DFT results

rev-vdW-DF2 gives rhombohedral Sb2S2Te (space group R-3m, rhombohedral) (remark: doubtful) an orientationally averaged effective hole mass (harmonic average) of 0.417 m₀. DFT-r2SCAN predicts that hexagonal Mo3WN8 (space group P-6m2, hexagonal) has an orientationally averaged effective hole mass (harmonic average) of 0.429 m₀, a largest normal-mode wavenumber at the simulation cell's Brillouin-zone center of 1086 1/cm and an excess enthalpy over a mechanical mixture of P-6m2 MoN2 and P-6m2 WN2 of -1.200 meV/atom. MVS predicts that SnPt2S4Se2 (space group P3m1) has an orientationally averaged effective hole mass (harmonic average) of 1.330 m₀. r2SCAN+D4 gives hexagonal CsCaCO3F (space group P-6m2, hexagonal) (remark: doubtful) an orientationally averaged effective hole mass (harmonic average) of 1.708 m₀. DFT-PBEsol gives monoclinic Ga2AlAsSe3 (space group Cm, monoclinic) an orientationally averaged effective hole mass (harmonic average) of 0.677 m₀, a Voigt–Reuss–Hill shear modulus of 25.24 GPa, a modulus of elasticity (Hill average) of 62.76 GPa, a Poisson's ratio (Hill) of 0.243, a speed of sound (longitudinal, polycrystalline) of 3.970 km/s and an aggregate shear-wave velocity VS of 2.313 km/s. DFT-PBEsol gives cubic KRbSe (space group F-43m, cubic) (remark: doubtful) an orientationally averaged effective hole mass (harmonic average) of 2.517 m₀. HLE16 gives In2Se5 (space group I4/m) (remark: doubtful) an orientationally averaged effective hole mass (harmonic average) of 1.620 m₀. DFT-r2SCAN predicts that monoclinic BaW2S6 (space group C2/m, monoclinic) has an orientationally averaged effective hole mass (harmonic average) of 0.659 m₀. DFT-r2SCAN gives Be4CdTe5 (space group I-4m2) an orientationally averaged effective hole mass (harmonic average) of 0.344 m₀, a Voigt–Reuss–Hill shear modulus of 32.49 GPa, a modulus of elasticity (Hill average) of 81.50 GPa, a second-order elastic constant C11 of 104.2 GPa and a second-order elastic constant C12 of 19.58 GPa. mTASK gives monoclinic SrMg4S2O3 (space group Cm, monoclinic) (remark: doubtful) an orientationally averaged effective hole mass (harmonic average) of 0.981 m₀. DFT-PBEsol predicts that orthorhombic Ca3SnF2 (space group Cmcm, orthorhombic) (remark: doubtful) has an orientationally averaged effective hole mass (harmonic average) of 0.972 m₀. DFT (LDA) predicts that CdZn3O4 (space group R-3m) (remark: doubtful) has an orientationally averaged effective hole mass (harmonic average) of 0.757 m₀. DFT-PBEsol gives tetragonal Cs2MgI4 (space group I4/mmm, tetragonal) (remark: doubtful: two programs disagree under PBEsol) an orientationally averaged effective hole mass (harmonic average) of 0.857 m₀. DFT-r2SCAN predicts that triclinic ZnScGaS3Te (space group P1, triclinic) has an orientationally averaged effective hole mass (harmonic average) of 1.598 m₀ and a largest normal-mode wavenumber at the simulation cell's Brillouin-zone center of 354.0 1/cm. DFT-PBEsol predicts that rhombohedral KInS2 (space group R3m, rhombohedral) (remark: doubtful) has an orientationally averaged effective hole mass (harmonic average) of 0.797 m₀. DFT-r2SCAN gives tetragonal KLi2BP2 (space group I4/mmm, tetragonal) an orientationally averaged effective hole mass (harmonic average) of 0.508 m₀.